Computed values

compound & symmetry & system & theory & remark & result & measured \\
\hline
PtZrS$_{2}$Se$_{2}$ & P3m1, No. 156 & - & PBE+D3(BJ) & - & volumetric mass density 6.420 g/cm3; average nearest-neighbor distance 2.537 Å; lattice parameter a 3.676 Å; lattice parameter c 11.24 Å; mean bond length between the Zr site and its 6 nearest neighbours 2.568 Å & - \\
ordered CdSe$_{0.25}$Te$_{0.75}$ & R3m, No. 160 & +3% biaxial strain in the (10-10) plane & PBE0 & - & calculated E$_{g}$^dir 1.367 eV & - \\
Ta3Si5 & P4/mmm & - & DFT-r2SCAN & - & near-Fermi-level density of states (DOS, window half-width ≈ 0.2 eV) 0.736 states/eV per atom & - \\
Si2N2O & Cmc21 & +2.4% biaxial strain in the (010) plane & mBJ & - & average electron effective mass 0.47 m_0 & - \\
ordered W$_{0.5}$Mo$_{0.5}$O$_{2}$ & P$\bar{6}$m2, No. 187 & +1% uniaxial strain along [1-100] & PET-MAD-S 1.6+D3(BJ) (machine-learned potential) & - & strain-induced change in total energy 1.764 meV per atom; uniaxial stress (+ tensile, − compressive) 4.592 GPa & - \\
NaLaTi2O6 & Amm2 & on the lattice of NaLaHf2O6 & DFT-PBE & - & m$_{h}$* (harmonic average over directions) 1.449 m_0 & - \\
ordered Cd$_{0.875}$Hg$_{0.125}$S & Cm, No. 8 & - & DFT-PBEsol & - & lattice parameter a 13.46 Å; length of lattice vector b 8.266 Å; lattice parameter c 7.160 Å; volumetric mass density 5.185 g/cm3; average nearest-neighbor distance 2.526 Å; β (conventional cell) 90.00 deg & - \\
Ga$_{2}$Pb$_{2}$Te$_{5}$ & P$\bar{3}$m1, No. 164 & -1% biaxial strain in the (11-20) plane & DFT (LDA) & - & near-Fermi-level density of states (DOS, window half-width ≈ 0.2 eV) 0.404 states/eV per atom & - \\
Ni$_{2}$Mn$_{2}$N & Cmmm, No. 65 & at 12 GPa & DFT-PBE & - & atomic volume 10.1 Å^3/atom & - \\
VFeO$_{3}$ & R3c, No. 161 & -1.5% biaxial strain in the (0001) plane & DFT-r2SCAN & doubtful & strain-induced change in total energy 5.201 meV per atom & - \\
TiNbSi4 & Pmma & -1.5% biaxial strain in the (001) plane & DFT-r2SCAN & - & calculated energy band gap 0.00 eV & - \\
rutile-type ZrO2 & P42/mnm & - & DFT-PBE & - & volumetric mass density 5.259 g/cm3; average nearest-neighbor distance 2.110 Å; lattice parameter a 4.889 Å; lattice parameter c 3.256 Å; mean bond length between the Zr site and its 6 nearest neighbours 2.111 Å & ZrO2 (phase not stated): density 6.1 g/cm³ (ceramic, hot isostatically pressed) \\